Relaxed structures from a DFT study of the gas-phase ligand exchange MoCl5 + In(CH3)3 → Mo(CH3)Cl4 + In(CH3)2Cl

They can include metastable forms and fragments. Learned potentials proposed many of the starting structures.

The products' complex (3 C, 5 Cl, 9 H, 1 In and 1 Mo atoms, doublet), relaxed in ωB97X-D3(BJ):
19
pbc="F F F"
Mo -0.541 0.729 2.059
Cl 0.133 2.568 3.141
Cl -2.539 1.31 1.195
Cl -1.2 -0.306 3.934
Cl 0.175 1.831 -0.147
Cl -0.775 -1.414 0.886
In -0.269 -0.316 -1.408
C 1.684 -1.059 -1.802
H 1.867 -1.963 -1.202
H 2.429 -0.297 -1.532
H 1.809 -1.314 -2.864
C 1.5 0.205 1.814
H 1.602 -0.368 2.756
H 2.141 1.092 1.833
H 1.73 -0.432 0.957
C -2.181 -0.099 -2.289
H -2.142 0.641 -3.102
H -2.531 -1.057 -2.7
H -2.892 0.248 -1.527

The reactants' complex (3 C, 5 Cl, 9 H, 1 In and 1 Mo atoms, doublet), relaxed in ωB97X-D3(BJ):
19
pbc="F F F"
Mo -0.477 1.826 2.214
Cl 0.023 3.964 2.781
Cl -1.258 2.456 0.263
Cl 1.571 1.187 2.704
Cl -1.007 -0.388 1.706
Cl -1.945 1.716 3.861
In 0.157 -0.787 -0.866
C 0.524 -2.864 -0.431
H 0.977 -3.366 -1.302
H 1.216 -2.976 0.418
H -0.412 -3.392 -0.19
C -1.644 -0.2 -1.906
H -2.488 -0.12 -1.201
H -1.912 -0.962 -2.655
H -1.535 0.767 -2.421
C 1.815 0.601 -0.737
H 2.57 0.275 -0.006
H 2.303 0.627 -1.726
H 1.523 1.637 -0.504
